{"formula": "bare r-TiO2(110) (r = rutile)", "case": "top Ti atom (originally bonded to 5 O) carrying 1 HCOO (the surface has 1 H on its O atoms), 1.15 nm^2 surface supercell", "xc": "r2SCAN+rVV10", "remark": "sensitive to the slab's thickness", "atomic charge of Ti from Bader analysis [e]": 2.38, "total net charge on the ligands (Bader) [e]": -0.64, "outward displacement of the Ti atom [angstrom]": 0.16, "shortest Ti-surface bond distance, d_min [angstrom]": 1.93, "CN of Ti to the surface (remaining bonds, excluding ligands)": 5}